| Formula | Space group | Case | Theory | Remark | Result |
|---|---|---|---|---|---|
| clean monoclinic HfO2(-111) surface | - | surface O atom (bonded to 2 Hf, and to Ta of the adsorbate; 0.1 Å above the adsorbate-free surface's top heavy atom) beside intact adsorbed TaCl5, surface coverage 0.76 nm⁻² | r2SCAN+rVV10 | - | distance from O to its nearest bonded Hf neighbour 2.14 Å; largest bond length d(O–Hf) 2.26 Å; O(surface)-Ta(adsorbate) bond distance 1.88 Å |
| OH-terminated α-cristobalite SiO2(101) with 4.9 OH nm⁻² as single silanols | - | reaction O-Ge(OEt)3* + H2O → O-Ge(OH)(OEt)2* + EtOH (co-reactant's ligand exchange; following O-H* + Ge(OEt)4 → O-Ge(OEt)3* + EtOH; the grafted Ge is bonded to one O of the surface), simulation box cross-sectional area: 1.63 nm2 | r2SCAN+rVV10 | - | lower bound for the imaginary frequency ν‡ at the saddle point 489 cm⁻¹ |
| 4H-SiC (P63mc) with Pb on 1.56% of the Si sites (7.6×10²⁰ cm⁻³) | - | periodic array of neutral dopants, site beside 4 C (hexagonal), at the undoped r2SCAN lattice, site symmetry 3m, no spin-orbit coupling | LAK on r2SCAN geometries | not checked against measurements; another form is close in energy, and other methods may prefer it | ΔEC on doping, lowest sublevel of the split edge -0.018 eV; spectral weight carried by the lowest level arising from the conduction-band-edge splitting 30 %; energy shift on doping of the second-lowest component of the split conduction band minimum 0.027 eV; spectral weight (split conduction band edge, 2nd-lowest level) 63 % |
| periodic bulk crystal of Sc2O3 | Ia-3 | etch reaction 1/2 Sc2O3(s) + 3 CF3COOH(g) → Sc(CF3COO)3(g) + 1.5 H2O(g) | HSE06-D3(BJ)//r2SCAN+rVV10 | only r2SCAN+rVV10 has a lab check's verdict | overall reaction energy, normalized per atom removed 1.01 eV |